La2InO2 (I4/mmm), +0.8% biaxial strain in the (001) plane by r²SCAN → E_strain 1.627 meV atom⁻¹, average of the two in-plane principal stresses (tension taken as positive) 0.543 GPa